Computed values

crystal, method, remark, reaction energy (electronic) [eV], "Gibbs reaction energy at 200 °C, all gases at 1 bar each [eV]", "Gibbs reaction energy at 300 °C, all gases at 1 bar each [eV]", "Gibbs reaction energy at 400 °C, all gases at 1 bar each [eV]"
the reaction Mo(CH2CHCH2)Cp(CO)2(g) + 6 O3(g) → Mo(s) + 10 CO2(g) + 5 H2(g), r²SCAN+rVV10//rev-vdW-DF2, "this method missed its lab check, putting depositions too far uphill", -46.40, -51.67, -52.65, -53.62